Calculated properties

Task: estimate the DFT (r2SCAN) result for a neutral N vacancy in BeTiN2 [P63mc].
Answer: total magnetic moment difference (cell with one vacancy minus perfect cell) 0.00 μB

Task: estimate the DFT (r2SCAN) result for the (11-22) surface of Hf2TiW3 [P63/mmc].
Answer: surface energy σ 2.65 J/m2

Task: estimate the DFT (r2SCAN) result for Cu2 Ge1 Nb2 Si1 [P4mm].
Answer: modulus of rigidity 95 GPa and Young modulus 244 GPa

Task: estimate the r2SCAN+rVV10 result for Ru4ZnGa2Sn [P4/mmm] (remark: the magnetic order is undecided).
Answer: largest site-resolved magnetic moment 0.21 μB, volume magnetization μ0M 0.09 T, magnitude of the spin polarization at the Fermi level 23 % and energy of the lowest non-ferromagnetic order relative to the ferromagnetic state 2 meV per magnetic atom